Relaxed structures from a DFT study of Ti substituting for Hf at the (110) twin boundary in monoclinic HfO2

They can include metastable forms and reference structures, such as a clean host or a free molecule. Learned potentials proposed many of the starting structures, and made any amorphous part.

A slab (Hf107O216Ti), relaxed in r2SCAN:
324
Lattice="9.7484 7.2311 0 -6.1364 7.2311 0 0 0 44.69" pbc="T T F"
O -2.716 5.902 6.523
O 7.866 5.869 6.508
O 2.59 5.601 6.634
Hf 1.872 7.745 7.179
Hf 7.168 7.727 7.151
Hf -3.424 7.762 7.158
O -1.289 2.357 7.309
O 0.173 6.848 7.349
O -2.156 9.628 7.341
O 3.17 9.584 7.298
O 1.525 2.455 7.405
Hf -2.537 4.096 7.358
O -5.171 6.918 7.37
O 5.41 6.897 7.364
O 0.679 9.578 7.397
O 5.953 9.655 7.372
Hf 1.909 11.308 7.361
Ti 2.735 4.047 7.487
O -1.17 4.595 8.806
O 4.089 4.581 8.832
O 0.585 11.734 8.817
O 3.272 11.826 8.794
O 5.903 11.758 8.836
Hf 0.082 2.74 8.88
O 1.463 4.51 8.857
Hf -0.803 9.964 8.884
Hf 4.531 9.967 8.886
O -3.262 7.302 9.016
O 2.053 7.295 9.014
O 7.335 7.278 9.006
Hf 5.388 6.248 9.246
Hf 0.121 6.241 9.262
Hf -5.185 6.266 9.252
O -0.691 8.074 9.642
O 0.153 0.865 9.672
O 4.612 8.092 9.667
O -1.745 2.525 10.202
O -2.566 9.747 10.232
O 2.717 9.758 10.197
Hf -2.613 4.321 10.634
Hf 2.69 4.32 10.631
Hf 1.831 11.554 10.632
Hf 8.101 7.814 10.845
O 0.91 3.197 10.883
Hf -2.484 7.802 10.855
Hf 2.814 7.821 10.864
O 0.068 10.427 10.881
O 5.361 10.431 10.876
O -1.297 5.993 10.993
O 3.989 6.009 10.997
O 3.148 13.231 10.986
O -3.945 6.092 11.071
O 1.35 6.101 11.069
O 6.638 6.086 11.061
O -3.812 8.249 12.449
O 6.776 8.248 12.443
O -0.331 1.058 12.498
O -1.165 8.285 12.498
O 1.485 8.254 12.451
O 4.126 8.293 12.5
O -2.568 3.888 12.601
O 2.726 3.891 12.607
O 1.888 11.119 12.597
Hf -5.238 6.512 12.697
Hf 0.061 6.509 12.704
Hf 5.355 6.51 12.697
Hf 0.947 2.732 12.858
Hf 0.103 9.964 12.858
Hf 5.4 9.966 12.86
O 0.071 4.537 13.233
O 5.368 4.538 13.231
O 4.524 11.769 13.23
O -1.716 6.256 13.9
O 3.581 6.26 13.9
O 2.736 13.487 13.898
Hf -2.609 8.069 14.232
Hf 2.688 8.07 14.237
Hf 7.981 8.069 14.23
Hf -1.695 4.27 14.425
Hf 3.599 4.272 14.424
Hf 2.758 11.503 14.423
O -4.358 6.875 14.507
O 0.94 6.877 14.51
O 6.233 6.877 14.507
O -0.484 2.496 14.622
O -1.325 9.727 14.62
O 3.971 9.728 14.623
O 2.17 2.558 14.674
O 1.328 9.793 14.671
O 6.622 9.791 14.67
O -2.98 4.718 16.064
O 2.315 4.72 16.064
O -0.337 4.763 16.116
O 4.959 4.763 16.116
O 1.474 11.951 16.064
O 4.116 11.994 16.115
O -2.612 7.639 16.231
O 2.682 7.642 16.233
O 7.979 7.64 16.229
Hf 0.887 2.994 16.308
Hf 0.045 10.226 16.308
Hf 5.34 10.226 16.309
Hf -4.356 6.431 16.51
Hf 0.939 6.431 16.512
Hf 6.235 6.432 16.509
O 0.872 0.996 16.805
O 0.03 8.227 16.804
O 5.325 8.228 16.804
O -0.825 2.747 17.584
O -1.666 9.979 17.584
O 3.63 9.979 17.585
Hf -1.763 4.534 17.863
Hf 3.532 4.534 17.862
Hf 2.69 11.765 17.862
Hf -1.704 7.974 18.03
Hf 3.592 7.974 18.032
Hf 8.886 7.974 18.03
O 1.831 3.286 18.09
O 0.99 10.517 18.09
O 6.285 10.517 18.091
O -0.5 6.205 18.246
O 4.795 6.206 18.246
O 3.954 13.436 18.245
O -3.146 6.257 18.281
O 2.149 6.257 18.282
O 7.444 6.257 18.28
O 0.507 1.175 19.741
O -2.964 8.39 19.701
O -0.335 8.406 19.741
O 2.331 8.39 19.702
O 4.96 8.406 19.742
O 7.626 8.39 19.701
O -1.836 4.2 19.885
O 3.459 4.2 19.884
Hf -4.414 6.673 19.928
Hf 0.881 6.673 19.929
Hf 6.176 6.673 19.928
O 2.617 11.432 19.884
Hf 1.754 2.911 20.089
Hf 0.913 10.142 20.089
Hf 6.208 10.143 20.09
O 0.78 4.665 20.317
O 6.075 4.664 20.317
O 5.233 11.896 20.317
O -0.702 6.48 21.461
O 4.593 6.48 21.461
Hf -1.785 8.207 21.5
Hf 3.51 8.207 21.501
Hf 8.804 8.206 21.5
O 3.752 13.711 21.461
Hf -0.828 4.406 21.721
Hf 4.467 4.406 21.721
O -3.381 6.858 21.665
O 1.914 6.858 21.666
O 7.209 6.858 21.665
Hf 3.625 11.637 21.721
O 0.327 2.641 21.828
O 2.962 2.704 21.803
O -0.515 9.872 21.828
O 2.12 9.936 21.803
O 4.78 9.872 21.828
O 7.415 9.935 21.803
O 0.775 4.765 23.188
O 6.07 4.765 23.188
O 5.229 11.996 23.188
Hf 1.821 3.081 23.463
O -1.83 4.483 23.537
O 3.464 4.483 23.537
Hf 0.979 10.312 23.463
Hf 6.274 10.312 23.463
O 2.623 11.714 23.537
Hf -3.899 6.698 23.625
Hf 1.395 6.698 23.626
Hf 6.691 6.698 23.625
O -2.257 8.104 23.556
O 3.038 8.104 23.556
O 8.332 8.104 23.556
O 1.191 1.151 23.902
O 0.349 8.382 23.902
O 5.644 8.382 23.902
O -2.756 6.318 25.285
O -0.097 6.256 25.261
O 2.538 6.318 25.285
O 5.198 6.256 25.261
O 7.833 6.318 25.285
O 4.356 13.487 25.261
Hf -0.412 0.79 25.373
O 2.331 3.242 25.426
Hf -1.254 8.021 25.373
Hf 4.042 8.021 25.373
O 1.49 10.473 25.426
O 6.785 10.473 25.426
O -0.285 2.864 25.634
Hf -1.367 4.59 25.595
Hf 3.927 4.59 25.595
O -1.126 10.095 25.634
O 4.169 10.095 25.634
Hf 3.086 11.821 25.595
O 1.196 1.048 26.776
O 0.354 8.279 26.776
O 5.649 8.279 26.775
Hf -3.964 6.525 26.996
Hf 1.331 6.525 26.996
Hf 6.626 6.525 26.996
Hf 1.294 3.058 27.16
O -2.263 7.818 27.207
O 3.032 7.818 27.207
O 8.327 7.818 27.206
Hf 0.453 10.29 27.16
Hf 5.748 10.29 27.16
O 0.081 4.792 27.349
O 5.376 4.792 27.349
O 4.534 12.023 27.349
O -2.55 4.771 27.392
O 2.745 4.771 27.392
O 1.904 12.002 27.392
O -0.087 2.592 28.843
O 2.562 2.638 28.814
O -0.929 9.823 28.843
O 4.366 9.823 28.843
O 1.721 9.869 28.814
O 7.015 9.869 28.814
O -3.882 6.894 28.996
O 1.413 6.894 28.996
O 6.707 6.894 28.996
Hf -1.295 4.354 29.07
Hf 4 4.354 29.069
Hf 3.159 11.585 29.069
Hf -2.19 8.152 29.234
Hf 3.105 8.152 29.234
Hf 8.4 8.152 29.234
O -1.243 6.367 29.489
O 4.052 6.367 29.489
O 3.211 13.599 29.489
O 0.433 4.608 30.297
O 5.728 4.608 30.297
O 4.887 11.839 30.297
Hf 1.355 2.815 30.574
Hf 0.513 10.046 30.574
Hf 5.808 10.046 30.574
Hf -4.847 6.617 30.758
Hf 0.449 6.617 30.758
Hf 5.743 6.617 30.758
O -2.21 4.041 30.864
O 3.085 4.041 30.864
O 2.243 11.272 30.864
O 0.077 1.15 30.972
O -3.414 8.322 31.03
O 1.881 8.322 31.03
O 7.175 8.322 31.03
O -0.765 8.381 30.972
O 4.53 8.381 30.972
O -0.922 6.121 32.449
O 4.373 6.121 32.449
O -3.563 6.157 32.42
O 1.732 6.157 32.42
O 7.027 6.157 32.42
O 3.532 13.352 32.449
O 1.369 3.237 32.584
O 0.528 10.469 32.584
O 5.822 10.469 32.584
Hf -2.151 7.878 32.704
Hf 3.143 7.878 32.704
Hf 8.438 7.878 32.704
Hf -2.191 4.453 32.892
Hf 3.103 4.453 32.892
Hf 2.262 11.684 32.892
O -1.284 2.653 33.134
O -2.125 9.884 33.134
O 3.17 9.884 33.134
O 0.409 0.896 33.93
O -0.432 8.127 33.93
O 4.863 8.127 33.93
Hf -4.778 6.336 34.143
Hf 0.517 6.336 34.143
Hf 5.812 6.336 34.143
Hf 0.426 2.927 34.334
Hf -0.416 10.158 34.334
Hf 4.879 10.158 34.334
O -3.078 7.584 34.49
O 2.217 7.584 34.49
O 7.512 7.584 34.49
O -0.758 4.687 34.571
O 4.537 4.687 34.571
O 3.695 11.918 34.571
O -3.414 4.597 34.667
O 1.881 4.597 34.667
O 1.039 11.828 34.667
O 1.663 2.399 35.988
O 0.822 9.63 35.988
O 6.116 9.63 35.988
O -0.964 2.499 36.105
O -1.805 9.73 36.105
O 3.49 9.73 36.105
O -4.723 6.637 36.175
O 0.572 6.637 36.175
O 5.867 6.637 36.175
Hf -2.224 4.173 36.421
Hf 3.071 4.173 36.421
Hf 2.229 11.404 36.421
Hf -3.078 8.009 36.578
Hf 2.217 8.009 36.578
Hf 7.512 8.009 36.578
O -2.096 6.204 36.692
O 3.199 6.204 36.692
O 2.357 13.435 36.692
Hf 0.505 2.601 37.683
Hf -0.336 9.832 37.683
Hf 4.959 9.832 37.683
O -0.559 4.444 37.847
O 4.736 4.444 37.847
Hf -0.442 6.515 37.807
Hf 4.853 6.515 37.807
O 3.894 11.675 37.847
Hf 4.011 13.746 37.807
O 2.034 3.837 38.045
O 1.193 11.068 38.045
O 6.488 11.068 38.045
O -0.776 0.963 38.127
O -1.617 8.194 38.127
O 3.678 8.194 38.127
O -4.403 8.1 38.188
O 0.892 8.1 38.188
O 6.186 8.1 38.188

A slab (Hf107O216Ti), relaxed in r2SCAN:
324
Lattice="9.7484 7.2311 0 -6.1364 7.2311 0 0 0 44.69" pbc="T T F"
O 2.639 5.909 6.479
O 7.878 5.865 6.507
O -2.862 5.906 6.55
Hf 1.903 7.71 7.146
Ti -3.72 7.496 7.202
Hf 7.172 7.698 7.157
O -1.937 9.953 7.189
O -1.255 2.37 7.288
Hf 2.79 4.102 7.335
O 0.173 6.833 7.337
O 3.213 9.615 7.301
O 1.616 2.267 7.428
Hf -2.55 4.075 7.37
O -5.271 6.756 7.371
O 5.428 6.882 7.384
O 0.724 9.6 7.401
O 5.982 9.636 7.401
Hf 1.919 11.294 7.364
O 1.416 4.48 8.809
O -1.191 4.583 8.8
Hf -0.787 9.988 8.827
O 0.583 11.741 8.822
O 5.889 11.738 8.849
O 3.252 11.81 8.845
Hf 0.108 2.701 8.859
O 4.055 4.668 8.884
O -3.35 7.279 8.948
Hf 4.523 9.951 8.896
O 2.053 7.272 9.014
O 7.355 7.27 9.017
Hf 0.109 6.247 9.225
Hf 5.397 6.253 9.276
Hf -5.221 6.192 9.375
O -0.728 8.08 9.597
O 0.154 0.821 9.656
O 4.615 8.089 9.685
O -1.728 2.51 10.196
O -2.597 9.749 10.15
O 2.711 9.742 10.208
Hf -2.596 4.302 10.635
Hf 2.669 4.33 10.613
Hf 1.811 11.528 10.641
Hf -2.494 7.823 10.798
O 0.909 3.176 10.869
Hf 2.799 7.802 10.858
Hf 8.095 7.81 10.857
O 0.056 10.432 10.891
O 5.363 10.435 10.889
O -1.319 6.004 10.971
O 3.984 6.016 11.039
O 3.146 13.215 11.023
O -3.952 6.086 11.073
O 1.334 6.08 11.058
O 6.642 6.088 11.078
O -3.815 8.242 12.432
O 1.469 8.242 12.444
O 6.77 8.251 12.448
O -0.333 1.054 12.499
O -1.187 8.289 12.468
O 4.114 8.298 12.511
O -2.561 3.879 12.601
O 2.736 3.876 12.587
O 1.886 11.109 12.608
Hf -5.238 6.514 12.727
Hf 0.045 6.509 12.687
Hf 5.343 6.511 12.705
Hf 0.949 2.731 12.847
Hf 0.093 9.959 12.86
Hf 5.394 9.963 12.867
O 0.07 4.535 13.221
O 5.369 4.539 13.244
O 4.527 11.77 13.243
O -1.721 6.254 13.891
O 3.572 6.255 13.908
O 2.737 13.489 13.91
Hf -2.61 8.069 14.218
Hf 2.678 8.069 14.233
Hf 7.976 8.071 14.237
Hf -1.694 4.27 14.425
Hf 3.595 4.269 14.416
Hf 2.753 11.499 14.43
O -4.358 6.883 14.515
O 0.926 6.876 14.502
O 6.229 6.882 14.514
O -0.485 2.495 14.621
O -1.327 9.719 14.614
O 3.964 9.729 14.631
O 2.167 2.557 14.665
O 1.323 9.787 14.675
O 6.62 9.792 14.674
O -2.982 4.719 16.064
O 2.311 4.716 16.06
O -0.339 4.761 16.112
O 4.954 4.76 16.116
O 1.47 11.95 16.065
O 4.115 11.997 16.12
O -2.611 7.638 16.225
O 2.678 7.638 16.23
O 7.975 7.641 16.234
Hf 0.886 2.993 16.304
Hf 0.041 10.225 16.309
Hf 5.336 10.227 16.311
Hf -4.354 6.431 16.517
Hf 0.935 6.43 16.506
Hf 6.23 6.43 16.512
O 0.871 0.996 16.806
O 0.029 8.227 16.806
O 5.322 8.228 16.808
O -0.827 2.747 17.581
O -1.672 9.977 17.581
O 3.624 9.978 17.585
Hf -1.765 4.532 17.863
Hf 3.527 4.533 17.859
Hf 2.687 11.765 17.864
Hf -1.707 7.973 18.026
Hf 3.587 7.973 18.03
Hf 8.884 7.974 18.032
O 1.826 3.287 18.089
O 0.984 10.519 18.091
O 6.28 10.519 18.092
O -0.502 6.204 18.243
O 4.791 6.204 18.245
O 3.952 13.437 18.249
O -3.148 6.257 18.282
O 2.145 6.256 18.279
O 7.441 6.257 18.282
O 0.503 1.177 19.742
O -2.967 8.39 19.7
O -0.339 8.407 19.74
O 2.327 8.391 19.7
O 4.956 8.407 19.741
O 7.622 8.392 19.701
O -1.836 4.197 19.884
O 3.459 4.197 19.882
Hf -4.418 6.674 19.93
Hf 0.877 6.673 19.926
Hf 6.171 6.673 19.928
O 2.616 11.429 19.885
Hf 1.753 2.912 20.089
Hf 0.91 10.141 20.091
Hf 6.206 10.142 20.091
O 0.779 4.665 20.319
O 6.074 4.665 20.32
O 5.233 11.897 20.32
O -0.708 6.479 21.455
O 4.586 6.479 21.455
Hf -1.788 8.207 21.498
Hf 3.507 8.207 21.498
Hf 8.802 8.207 21.5
O 3.746 13.711 21.457
Hf -0.83 4.406 21.721
Hf 4.464 4.406 21.72
O -3.386 6.862 21.667
O 1.908 6.862 21.665
O 7.203 6.862 21.666
Hf 3.623 11.637 21.722
O 0.325 2.641 21.83
O 2.96 2.705 21.805
O -0.516 9.871 21.829
O 2.118 9.936 21.806
O 4.778 9.872 21.83
O 7.413 9.936 21.806
O 0.772 4.767 23.189
O 6.066 4.767 23.189
O 5.225 11.998 23.19
Hf 1.818 3.083 23.465
O -1.834 4.488 23.537
O 3.461 4.488 23.537
Hf 0.976 10.314 23.465
Hf 6.271 10.314 23.466
O 2.619 11.719 23.537
Hf -3.896 6.698 23.628
Hf 1.399 6.698 23.627
Hf 6.693 6.698 23.628
O -2.253 8.101 23.556
O 3.042 8.1 23.555
O 8.337 8.101 23.556
O 1.195 1.151 23.904
O 0.353 8.382 23.904
O 5.648 8.382 23.904
O -2.754 6.32 25.288
O -0.095 6.258 25.262
O 2.541 6.32 25.288
O 5.2 6.258 25.262
O 7.836 6.319 25.288
O 4.359 13.489 25.263
Hf -0.409 0.791 25.373
O 2.336 3.241 25.426
Hf -1.251 8.023 25.373
Hf 4.044 8.023 25.373
O 1.495 10.472 25.426
O 6.79 10.472 25.427
O -0.28 2.866 25.631
Hf -1.365 4.591 25.595
Hf 3.93 4.591 25.594
O -1.121 10.097 25.63
O 4.174 10.097 25.63
Hf 3.088 11.822 25.595
O 1.197 1.049 26.778
O 0.355 8.28 26.777
O 5.65 8.28 26.778
Hf -3.962 6.527 26.998
Hf 1.333 6.527 26.997
Hf 6.628 6.527 26.998
Hf 1.298 3.06 27.16
O -2.261 7.822 27.207
O 3.034 7.822 27.207
O 8.329 7.822 27.207
Hf 0.456 10.291 27.16
Hf 5.751 10.291 27.16
O 0.084 4.793 27.349
O 5.379 4.792 27.349
O 4.537 12.024 27.349
O -2.546 4.772 27.392
O 2.748 4.772 27.392
O 1.907 12.003 27.392
O -0.084 2.595 28.843
O 2.565 2.64 28.815
O -0.926 9.826 28.843
O 4.369 9.826 28.843
O 1.723 9.871 28.815
O 7.018 9.871 28.815
O -3.878 6.895 28.997
O 1.417 6.895 28.997
O 6.712 6.895 28.997
Hf -1.292 4.357 29.07
Hf 4.003 4.357 29.07
Hf 3.162 11.588 29.07
Hf -2.187 8.154 29.235
Hf 3.108 8.154 29.234
Hf 8.403 8.154 29.235
O -1.239 6.37 29.488
O 4.056 6.37 29.488
O 3.215 13.601 29.488
O 0.436 4.61 30.299
O 5.731 4.61 30.299
O 4.889 11.841 30.299
Hf 1.358 2.818 30.574
Hf 0.516 10.049 30.574
Hf 5.811 10.049 30.574
Hf -4.844 6.619 30.758
Hf 0.451 6.619 30.758
Hf 5.746 6.619 30.758
O -2.208 4.044 30.864
O 3.087 4.044 30.864
O 2.246 11.275 30.864
O 0.08 1.152 30.972
O -3.411 8.324 31.031
O 1.884 8.324 31.031
O 7.178 8.324 31.031
O -0.762 8.383 30.972
O 4.533 8.383 30.972
O -0.919 6.124 32.449
O 4.376 6.124 32.449
O -3.561 6.16 32.42
O 1.734 6.16 32.42
O 7.029 6.16 32.42
O 3.535 13.355 32.449
O 1.372 3.239 32.584
O 0.531 10.47 32.584
O 5.826 10.47 32.584
Hf -2.149 7.881 32.704
Hf 3.146 7.881 32.704
Hf 8.441 7.881 32.704
Hf -2.189 4.456 32.892
Hf 3.106 4.456 32.892
Hf 2.265 11.687 32.892
O -1.28 2.656 33.134
O -2.122 9.887 33.134
O 3.173 9.887 33.134
O 0.412 0.899 33.931
O -0.43 8.13 33.931
O 4.865 8.13 33.931
Hf -4.775 6.339 34.143
Hf 0.52 6.339 34.143
Hf 5.815 6.339 34.143
Hf 0.429 2.93 34.334
Hf -0.413 10.161 34.334
Hf 4.882 10.161 34.334
O -3.076 7.588 34.491
O 2.219 7.588 34.491
O 7.514 7.588 34.491
O -0.755 4.69 34.571
O 4.54 4.69 34.571
O 3.698 11.921 34.571
O -3.411 4.6 34.667
O 1.884 4.6 34.667
O 1.042 11.831 34.667
O 1.666 2.402 35.989
O 0.825 9.633 35.989
O 6.12 9.633 35.989
O -0.96 2.502 36.105
O -1.802 9.733 36.105
O 3.493 9.733 36.105
O -4.719 6.64 36.176
O 0.576 6.64 36.176
O 5.871 6.64 36.176
Hf -2.221 4.176 36.421
Hf 3.074 4.176 36.421
Hf 2.232 11.408 36.421
Hf -3.075 8.012 36.579
Hf 2.22 8.012 36.579
Hf 7.515 8.012 36.579
O -2.092 6.207 36.691
O 3.203 6.207 36.691
O 2.362 13.439 36.691
Hf 0.508 2.604 37.683
Hf -0.333 9.836 37.683
Hf 4.962 9.835 37.683
O -0.557 4.447 37.847
O 4.738 4.447 37.847
Hf -0.439 6.518 37.807
Hf 4.856 6.518 37.807
O 3.897 11.678 37.847
Hf 4.014 13.749 37.807
O -3.258 3.841 38.045
O 2.037 3.841 38.045
O 1.196 11.072 38.045
O -0.772 0.966 38.127
O -1.614 8.197 38.127
O 3.681 8.197 38.127
O -4.4 8.103 38.188
O 0.895 8.103 38.188
O 6.19 8.104 38.188

A slab (Hf107O216Ti), relaxed in r2SCAN:
324
Lattice="9.7484 7.2311 0 -6.1364 7.2311 0 0 0 44.69" pbc="T T F"
O -2.716 5.874 6.5
O 2.579 5.874 6.5
O 7.874 5.874 6.5
Hf -3.417 7.717 7.15
Hf 1.878 7.717 7.15
Hf 7.173 7.717 7.15
O -1.291 2.354 7.307
O -2.132 9.585 7.308
O 3.163 9.585 7.307
O 1.496 2.413 7.37
Hf -2.541 4.079 7.36
Hf 2.754 4.079 7.36
O -5.163 6.878 7.371
O 0.132 6.878 7.371
O 5.427 6.878 7.371
O 0.655 9.644 7.369
O 5.95 9.644 7.37
Hf 1.913 11.31 7.36
O 1.45 4.516 8.837
O -1.175 4.589 8.808
O 4.12 4.589 8.808
O 0.609 11.747 8.837
O 5.904 11.747 8.837
O 3.279 11.82 8.808
Hf 0.072 2.729 8.883
Hf -0.77 9.96 8.883
Hf 4.525 9.96 8.883
O -3.243 7.281 9.01
O 2.052 7.281 9.01
O 7.347 7.281 9.01
Hf -5.181 6.252 9.259
Hf 0.114 6.252 9.259
Hf 5.409 6.252 9.259
O 0.162 0.858 9.669
O -0.679 8.089 9.669
O 4.616 8.089 9.669
O -1.737 2.52 10.201
O -2.579 9.752 10.201
O 2.716 9.752 10.201
Hf -2.61 4.32 10.633
Hf 2.685 4.32 10.633
Hf 1.843 11.552 10.633
O 0.91 3.199 10.878
Hf -2.484 7.811 10.851
Hf 2.811 7.81 10.851
Hf 8.106 7.811 10.851
O 0.069 10.43 10.878
O 5.363 10.43 10.878
O -1.3 5.999 10.992
O 3.995 5.999 10.992
O 3.154 13.23 10.992
O -3.942 6.091 11.072
O 1.353 6.091 11.072
O 6.648 6.091 11.072
O -3.811 8.251 12.446
O 1.484 8.251 12.446
O 6.779 8.251 12.446
O -0.327 1.058 12.498
O -1.169 8.289 12.498
O 4.126 8.289 12.498
O -2.563 3.885 12.6
O 2.731 3.885 12.6
O 1.89 11.116 12.6
Hf -5.234 6.51 12.7
Hf 0.061 6.51 12.7
Hf 5.356 6.51 12.7
Hf 0.947 2.732 12.858
Hf 0.106 9.963 12.858
Hf 5.401 9.964 12.858
O 0.074 4.537 13.232
O 5.369 4.537 13.232
O 4.528 11.768 13.232
O -1.715 6.256 13.898
O 3.58 6.256 13.898
O 2.738 13.487 13.898
Hf -2.607 8.07 14.231
Hf 2.688 8.069 14.231
Hf 7.983 8.069 14.231
Hf -1.694 4.271 14.424
Hf 3.601 4.271 14.424
Hf 2.76 11.502 14.424
O -4.356 6.878 14.508
O 0.939 6.878 14.508
O 6.234 6.878 14.508
O -0.482 2.496 14.621
O -1.323 9.727 14.621
O 3.971 9.727 14.621
O 2.171 2.56 14.671
O 1.329 9.791 14.671
O 6.624 9.791 14.671
O -2.979 4.719 16.063
O 2.316 4.72 16.063
O -0.335 4.764 16.115
O 4.96 4.764 16.115
O 1.475 11.951 16.063
O 4.118 11.995 16.115
O -2.61 7.64 16.23
O 2.685 7.64 16.23
O 7.979 7.64 16.23
Hf 0.888 2.995 16.308
Hf 0.046 10.226 16.308
Hf 5.341 10.226 16.308
Hf -4.354 6.431 16.51
Hf 0.941 6.431 16.51
Hf 6.236 6.431 16.51
O 0.873 0.997 16.804
O 0.032 8.228 16.804
O 5.327 8.228 16.804
O -0.824 2.748 17.583
O -1.665 9.979 17.583
O 3.63 9.979 17.583
Hf -1.762 4.534 17.862
Hf 3.533 4.534 17.862
Hf 2.691 11.765 17.862
Hf -1.702 7.974 18.03
Hf 3.593 7.974 18.03
Hf 8.887 7.974 18.03
O 1.832 3.287 18.09
O 0.991 10.518 18.09
O 6.285 10.518 18.09
O -0.499 6.206 18.245
O 4.796 6.206 18.245
O 3.955 13.437 18.245
O -3.145 6.258 18.28
O 2.15 6.258 18.28
O 7.445 6.258 18.28
O 0.507 1.176 19.741
O -2.963 8.391 19.7
O -0.334 8.407 19.741
O 2.332 8.391 19.7
O 4.961 8.407 19.741
O 7.627 8.391 19.7
O -1.835 4.2 19.884
O 3.46 4.2 19.884
Hf -4.413 6.674 19.928
Hf 0.881 6.674 19.928
Hf 6.176 6.674 19.928
O 2.619 11.431 19.884
Hf 1.756 2.912 20.089
Hf 0.914 10.143 20.089
Hf 6.209 10.143 20.089
O 0.781 4.665 20.317
O 6.076 4.665 20.317
O 5.234 11.896 20.317
O -0.702 6.481 21.459
O 4.593 6.48 21.459
Hf -1.784 8.207 21.499
Hf 3.51 8.207 21.499
Hf 8.805 8.207 21.5
O 3.752 13.712 21.459
Hf -0.827 4.406 21.721
Hf 4.468 4.406 21.721
O -3.381 6.86 21.665
O 1.914 6.86 21.665
O 7.209 6.86 21.665
Hf 3.626 11.638 21.721
O 0.328 2.641 21.828
O 2.963 2.705 21.803
O -0.514 9.872 21.828
O 2.122 9.936 21.803
O 4.781 9.872 21.828
O 7.416 9.936 21.803
O 0.776 4.766 23.188
O 6.071 4.766 23.188
O 5.23 11.998 23.187
Hf 1.821 3.082 23.463
O -1.829 4.484 23.537
O 3.465 4.484 23.537
Hf 0.98 10.313 23.463
Hf 6.275 10.313 23.463
O 2.624 11.715 23.538
Hf -3.898 6.699 23.626
Hf 1.397 6.699 23.626
Hf 6.692 6.699 23.626
O -2.255 8.104 23.556
O 3.04 8.104 23.556
O 8.334 8.104 23.556
O 1.192 1.152 23.902
O 0.351 8.383 23.902
O 5.646 8.383 23.903
O -2.755 6.319 25.286
O -0.096 6.257 25.26
O 2.54 6.32 25.286
O 5.199 6.257 25.261
O 7.835 6.319 25.286
O 4.358 13.488 25.261
Hf -0.41 0.79 25.373
O 2.331 3.245 25.425
Hf -1.252 8.022 25.373
Hf 4.043 8.022 25.373
O 1.49 10.476 25.426
O 6.784 10.476 25.425
O -0.285 2.864 25.635
Hf -1.366 4.591 25.595
Hf 3.929 4.591 25.596
O -1.126 10.096 25.635
O 4.169 10.095 25.635
Hf 3.087 11.822 25.596
O 1.197 1.049 26.775
O 0.356 8.28 26.775
O 5.651 8.28 26.774
Hf -3.963 6.526 26.996
Hf 1.332 6.527 26.996
Hf 6.627 6.526 26.997
Hf 1.295 3.06 27.16
O -2.261 7.819 27.206
O 3.035 7.818 27.208
O 8.329 7.817 27.207
Hf 0.454 10.291 27.161
Hf 5.748 10.29 27.16
O 0.082 4.793 27.348
O -2.549 4.772 27.392
O 2.746 4.773 27.393
O 5.376 4.793 27.35
O 1.904 12.002 27.393
O 4.534 12.023 27.35
O -0.086 2.593 28.842
O 2.564 2.64 28.814
O -0.927 9.825 28.843
O 4.368 9.822 28.845
O 1.721 9.87 28.817
O 7.016 9.869 28.813
O -3.883 6.897 28.995
O 1.413 6.898 28.995
O 6.706 6.896 28.996
Hf -1.293 4.356 29.068
Hf 4.002 4.355 29.07
Hf 3.159 11.586 29.072
Hf -2.189 8.154 29.234
Hf 3.106 8.152 29.236
Hf 8.4 8.153 29.234
O -1.242 6.369 29.488
O 4.052 6.367 29.494
O 3.209 13.598 29.49
O 0.437 4.611 30.293
O 5.733 4.609 30.296
O 4.89 11.841 30.292
Hf 1.356 2.816 30.574
Hf 0.515 10.048 30.577
Hf 5.808 10.046 30.574
Hf -4.846 6.618 30.757
Hf 0.449 6.619 30.757
Hf 5.745 6.617 30.76
O -2.21 4.04 30.861
O 3.091 4.038 30.867
O 2.248 11.268 30.87
O 0.077 1.149 30.969
O -3.413 8.324 31.031
O 1.882 8.323 31.034
O 7.175 8.32 31.031
O -0.764 8.384 30.972
O 4.53 8.38 30.976
O -0.92 6.126 32.441
O -3.56 6.158 32.415
O 1.736 6.157 32.419
O 7.029 6.156 32.422
O 3.534 13.346 32.446
O 4.378 6.115 32.457
O 1.367 3.246 32.578
O 0.523 10.478 32.589
O 5.814 10.475 32.581
Hf -2.149 7.88 32.701
Hf 3.15 7.878 32.706
Hf 8.44 7.874 32.703
Hf -2.194 4.455 32.889
Hf 3.102 4.45 32.895
Hf 2.262 11.685 32.899
O -1.293 2.649 33.128
O -2.126 9.884 33.143
O 3.165 9.882 33.146
O 0.42 0.895 33.91
O -0.42 8.132 33.921
O 4.875 8.132 33.924
Hf -4.773 6.332 34.139
Hf 0.518 6.336 34.135
Hf 5.812 6.333 34.148
Hf 0.413 2.924 34.33
Hf -0.413 10.159 34.34
Hf 4.88 10.162 34.337
O -3.067 7.574 34.492
O 2.237 7.566 34.5
O 7.522 7.57 34.497
O -0.76 4.695 34.552
O 4.526 4.684 34.592
O 3.692 11.925 34.577
O -3.412 4.593 34.664
O 1.878 4.588 34.675
O 1.039 11.83 34.681
O 1.649 2.384 35.973
O 0.822 9.624 35.995
O 6.123 9.628 35.987
O -0.937 2.488 36.054
O -1.813 9.722 36.108
O 3.492 9.738 36.114
O -4.726 6.636 36.17
O 5.845 6.644 36.174
O 0.561 6.651 36.16
Hf 3.051 4.148 36.424
Hf -2.192 4.15 36.417
Hf 2.237 11.416 36.442
Hf -3.07 7.997 36.58
Hf 2.224 8.006 36.579
Hf 7.528 8.033 36.575
O -2.099 6.18 36.715
O 2.338 13.451 36.748
O 3.155 6.168 36.752
Ti 0.551 2.585 37.562
O -0.487 4.385 37.739
Hf -0.338 9.816 37.687
Hf 4.976 9.84 37.688
Hf -0.425 6.481 37.796
Hf 4.859 6.505 37.812
O 3.915 11.696 37.844
Hf 4.022 13.793 37.807
O 4.698 4.418 37.86
O 1.954 3.678 38.03
O -3.225 3.814 38.048
O -0.707 1.072 38.059
O -4.403 8.142 38.15
O -1.602 8.171 38.122
O 3.698 8.189 38.116
O 1.181 11.069 38.052
O 0.899 8.081 38.188
O 6.205 8.091 38.191
